Computed values

formula; space group; system; functional; remark; formation enthalpy [eV]
monoclinic Pt3SrP; No. 12; neutral argon interstitial, 30 atoms per supercell, pure elements as reference; SCAN+rVV10; doubtful: it includes the strain energy of another functional's geometry; 4.31
Sr4PdZn3; Pmm2; neutral Zn interstitial, 32-atom cell, from the pure elements; DFT (r2SCAN); -; 0.64
monoclinic Bi2Sr2O5; No. 14; neutral vacancy on the bismuth sublattice, 36 atoms per supercell, pure elements as reference; DFT (PBEsol); -; 5.31
monoclinic Zn2CdO3; No. 9; neutral vacancy on the oxygen sublattice (site 2 of 3), 36 atoms per supercell, pure elements as reference; DFT (r2SCAN); -; 3.60
hexagonal In3PAs2; No. 186; neutral vacancy on the phosphorus sublattice, 36 atoms per supercell, pure elements as reference; DFT (LDA); doubtful: it includes the strain energy of another functional's geometry; 2.48
rhombohedral InY2P; No. 166; neutral vacancy on the phosphorus sublattice, 28 atoms per supercell, pure elements as reference; vdW-DF3-opt1; doubtful: it includes the strain energy of another functional's geometry; 4.08
orthorhombic ordered Cs0.5Na0.5C; No. 57; neutral hydrogen interstitial, 32 atoms per supercell, pure elements as reference; SevenNet-0 (machine-learned potential); -; -0.71
rhombohedral BiCu4P10; No. 160; neutral antisite bismuth on the copper sublattice (3-fold site), 30 atoms per supercell, pure elements as reference; SevenNet-l3i5 (machine-learned potential); -; 1.15
NbCo5; F-43m; neutral B interstitial, 24-atom cell, Nb-rich; PET-OMat-S (machine-learned potential); -; 0.03
InGaAlSb3; Cm; neutral Ga-on-In antisite, 36-atom cell, from the pure elements; DFT (r2SCAN); -; 0.08
orthorhombic Al3Ga3PAs5; No. 25; neutral vacancy on the gallium sublattice (next to 3 As and 1 P), 24 atoms per supercell, pure elements as reference; WC; doubtful: it includes the strain energy of another functional's geometry; 3.44
monoclinic ordered Hg0.4Zn0.6Te; No. 8; neutral tellurium interstitial, 30 atoms per supercell, pure elements as reference; PET-OMAD-S (machine-learned potential); -; 1.74